DFT results

formula  symmetry  method  result
Ni2IrZn4  I4/mmm  r²SCAN  average Bader charge of Ni -0.17 e; average Bader charge of Ir -1.05 e; average Bader charge of Zn 0.35 e
hexagonal Am  #194  r²SCAN  average Bader charge of Am 0.00 e
monoclinic C₁₃H₁₂O₃  #4  r2SCAN+rVV10  average Bader charge of C 0.17 e; average Bader charge of H 0.11 e; average Bader charge of O -1.18 e
CdSc2S4  Fd-3m  r²SCAN  average Bader charge of Cd 1.00 e; average Bader charge of Sc 1.90 e; average Bader charge of S -1.20 e
orthorhombic Y₃Cu₂Al₉ intermetallic  #71  r²SCAN  average Bader charge of Y 1.50 e; average Bader charge of Cu -1.64 e; average Bader charge of Al -0.14 e
NaAl(CO3)(OH)2  Imma  r²SCAN  average Bader charge of Na 0.90 e; average Bader charge of Al 2.60 e; average Bader charge of H 0.65 e; average Bader charge of C 2.36 e; average Bader charge of O -1.43 e
rhombohedral silver chromium telluride AgCrTe₂  #160  r2SCAN+rVV10  average Bader charge of Ag 0.19 e; average Bader charge of Cr 1.03 e; average Bader charge of Te -0.61 e
monoclinic potassium cobalt vanadium sulfide KCoVS₃  #11  r²SCAN  average Bader charge of K 0.83 e; average Bader charge of Co 0.64 e; average Bader charge of V 1.56 e; average Bader charge of S -1.01 e
C15H12Cl2N2O3  Cc  r2SCAN+rVV10  average Bader charge of C 0.26 e; average Bader charge of H 0.16 e; average Bader charge of O -1.21 e; average Bader charge of N -0.84 e; average Bader charge of Cl -0.24 e
FeVTe2  Pmna  r2SCAN+rVV10  average Bader charge of Fe 0.26 e; average Bader charge of V 1.03 e; average Bader charge of Te -0.65 e
monoclinic sodium zinc oxide Na₂ZnO₂  #14  r²SCAN  average Bader charge of Na 0.85 e; average Bader charge of Zn 1.17 e; average Bader charge of O -1.43 e
orthorhombic MnRh₂Al₈ intermetallic  #71  r²SCAN  average Bader charge of Mn -1.02 e; average Bader charge of Rh -4.24 e; average Bader charge of Al 1.19 e